Calculated properties

When an O vacancy with added H and F near the interface of SiO2 on Si0.75Ge0.25(001) strained to Si (0.3 Å from interface 1 on the Si<sub>0.75</sub>Ge<sub>0.25</sub> side) is calculated with HISS (remark: one site in one model; not checked against measurements), the fixed-charge (q = 0) binding energy relative to free H and F atoms, positive if bound is 7.62 eV, the binding energy (positive if bound) relative to a free H atom and a free F atom (Fermi level at the VBM of Si0.75Ge0.25) is 7.62 eV, the binding energy (positive if bound) relative to a free H atom and a free F atom (Fermi level at mid-gap of Si0.75Ge0.25) is 7.62 eV and the binding energy (positive if bound) relative to a free H atom and a free F atom (Fermi level at the CBM of Si0.75Ge0.25) is 7.62 eV.